LDA run on CdHg3Se4 in P-43m, -1.5% biaxial strain in the (001) plane, other dimensions held finished: energy relative to the unstrained cell = 4.904 meV/atom, mean in-plane stress, positive in tension = -1.928 GPa
MACE-MPA-0 (machine-learned potential) run on N2NbTa in P-6m2, no. 187, biaxially strained by -2.4% in the (0001) plane finished: energy relative to the unstrained cell = 32.58 meV/atom, mean in-plane stress, positive in tension = -20.49 GPa
GGA-PBEsol run on CoO6Sr2Ti in P4/mmm, no. 123, [001] axis strained uniaxially by +4.5% (remark: doubtful) finished: energy relative to the unstrained cell = 13.22 meV/atom
MACE-MPA-0 (machine-learned potential) run on Zr4PtZn in C2/m, +2% biaxial strain in the (001) plane, other dimensions held finished: energy relative to the unstrained cell = 13.52 meV/atom, mean in-plane stress, positive in tension = 4.965 GPa
GFN1-xTB (tight binding) run on AsIn4P3 in Amm2, no. 38, [001] axis strained uniaxially by +2% finished: energy relative to the unstrained cell = 1.439 meV/atom, uniaxial stress, positive in tension = 0.872 GPa
SevenNet-l3i5 (machine-learned potential) run on GePt2Si in Pmn2_1, no. 31, biaxially strained by +1% in the (010) plane finished: energy relative to the unstrained cell = 1.189 meV/atom, mean in-plane stress, positive in tension = 1.198 GPa
SevenNet-0 (machine-learned potential) run on Al7As2P3Sb2 in R3m, no. 160, biaxially strained by -1.5% in the (0001) plane finished: energy relative to the unstrained cell = 4.294 meV/atom, mean in-plane stress, positive in tension = -1.926 GPa
rigid-ion Morse (force field) run on Ba2O6SnZr in Fm-3m, no. 225, [111] axis strained uniaxially by +0.75% finished: energy relative to the unstrained cell = 0.573 meV/atom, uniaxial stress, positive in tension = 1.699 GPa